AlBiTe [Pnma] was studied in DFT-PBEsol (remark: doubtful: it relaxed to a cell whose proportions differ from the given one's by over 8%), where its formation energy from the elements equals -0.2 eV/atom.

Within DFT-PBEsol, Ni₄N₃ [I4/mmm] is found to have a mass per unit volume of 7.755 g/cm³, a mean nearest-neighbor separation of 1.950 Å, a lattice parameter a of 3.902 Å, a unit-cell parameter c of 7.785 Å and a mean distance between the Ni site and its first-shell neighbors of 1.967 Å.

BePb₄S₅ [R3̄m] was studied in MACE-MPA-0 (machine-learned potential), where its formation energy from the elements equals -0.4 eV/atom.

HgZn2Te3 [Imm2] was studied in Stillinger-Weber (force field), where its average volume per atom equals 30 Å^3/atom.